Calculations on ordered Mg<sub>0.5</sub>Hg<sub>0.5</sub>Te (space group I-42d) (temperature: 300) with DFT-PBEsol yield a lattice thermal conductivity along the most conductive direction at room temperature from the Boltzmann transport equation with PBEsol of 0.92 W/m-K, an average κ<sub>L</sub> at room temperature without isotope scattering (PBEsol, phonon BTE) of 0.90 W/m-K, a four-phonon scattering fraction for heat-carrying phonons at room temperature (BTE, PBEsol) of 31.5 %, a phonon mean free path at 50% cumulative lattice thermal conductivity at room temperature (BTE, PBEsol) of 58.7 nm, an a-axis lattice thermal conductivity at room temperature (BTE, PBEsol) of 0.88 W/m-K and a κ<sub>L</sub> along b at room temperature (BTE, PBEsol) of 0.88 W/m-K.
With DFT-PBEsol, we obtain for Gd<sub>3</sub>SbO<sub>3</sub> (space group C2/m) (temperature: 300) (remark: without scattering by spins) a lattice thermal conductivity along the most conductive direction at room temperature from the Boltzmann transport equation with PBEsol of 4.23 W/m-K, an average κ<sub>L</sub> at room temperature without isotope scattering (PBEsol, phonon BTE) of 3.07 W/m-K, an a-axis lattice thermal conductivity at room temperature (BTE, PBEsol) of 2.52 W/m-K, a κ<sub>L</sub> along b at room temperature (BTE, PBEsol) of 4.23 W/m-K and a κ<sub>lat</sub>,c (300 K, BTE, PBEsol) of 2.40 W/m-K.